Simulation summary

Compound; Space group; Case; Method; Remark; Result
Y2O2Te; I4/mmm; -; DFT-PBE; -; "lowest optical phonon at the zone centre (negative if imaginary) 61.98 cm⁻¹; mean electronic relative permittivity 7.208; long-wavelength refractive index (mean over directions) 2.685; birefringence (extraordinary less ordinary index) -0.402"
LaNaO₆Pb₂; Amm2; -; DFT (LDA); doubtful; density of states within about 0.2 eV of the Fermi level 0.044 states/eV per atom
Al₂InP₃; Cmc2₁; -0.75% biaxial strain in the (001) plane; HSE06@PBE; -; calculated smallest direct gap 2.772 eV
C₄Nb₂TaTi; P2/m; +0.8% biaxial strain in the (010) plane; DFT-r2SCAN; -; "lattice constant a 5.479 Å; lattice constant b 3.129 Å; lattice constant c 5.488 Å; density 8.655 g/cm³; mean distance to the nearest neighbour 2.220 Å; shortest distance from Ta to its first shell of neighbours 2.217 Å"